When ZrSrTeO$_6$ [P$\bar{3}$1c] is calculated with r2SCAN, the density-of-states mass of conduction electrons is 0.99 mₑ, the conduction-band effective DOS at room temperature is 2.5e+19 per cm³, the E$_{CB2}$ − E$_{CB1}$ is 0.00 eV, the m$_h$* is 4.6 mₑ, the hole density-of-states effective mass is 7.3 mₑ and the hole effective density of states (Nv) at room temperature is 4.9e+20 per cm³.
We ran r2SCAN on InAuMg$_6$ [P4/mmm] and found that its D(E$_F$) with spin-orbit interaction is 0.33 per eV per atom.